Compound & Space group & Method & Remark & Result \\
\hline
TaRu3Ge2 & P4/mmm & HSE06 & - & wavenumber of the lowest-lying optical phonon at the Brillouin zone centre (negative if imaginary) 63.90 1/cm \\
PdNiCuIn & I-4m2 & PBEsol & - & wavenumber of the lowest-lying optical phonon at the Brillouin zone centre (negative if imaginary) 146.0 1/cm; ab-plane electron-phonon resistivity at 300 K 5.468 uOhm cm; phonon-limited resistivity along the c axis at 300 K 2.632 uOhm cm; electron-phonon coupling strength λ 0.133; electron mean free path at 300 K 26.74 nm \\
Hf4RhZn & P4/mmm & HSE06 & - & wavenumber of the lowest-lying optical phonon at the Brillouin zone centre (negative if imaginary) 60.85 1/cm \\
BiRuTa & F$\bar{4}$3m, #216 & r²SCAN & - & m$_{e}$* 0.20 m_e \\
HfTaNbIr & F-43m & WC & - & ΔE$_{f}$ -0.45 eV per atom \\
diantimony pentaselenide (Sb$_{2}$Se$_{5}$) & C2/c, #15 & MACE-MPA-0 (machine-learned potential) & - & ΔE$_{f}$ -0.04 eV per atom \\
F$_{6}$PbW & Fm$\bar{3}$m, #225 & rSCAN & - & ΔE$_{f}$ -2.43 eV per atom \\
AlGa$_{3}$S$_{4}$Se$_{4}$Sr$_{2}$ & Pm, #6 & rev-vdW-DF2 & doubtful: it includes the strain energy of another functional's geometry & ΔE$_{f}$ -1.22 eV per atom \\